Calculated properties

[r²SCAN] monoclinic Sc2FeSn2 (C2/m): energy of formation = -0.42 eV per atom
[r²SCAN] Zr2CoBi (P21/m): plasma frequency = 1.92 eV, rms Fermi velocity = 2.28 ×10⁵ m/s, resistivity times mean free path = 32.6 ×10⁻¹⁶ Ω m², lowest plasma frequency = 1.64 eV, highest plasma frequency = 2.12 eV, resistivity times mean free path along best axis = 27.0 ×10⁻¹⁶ Ω m²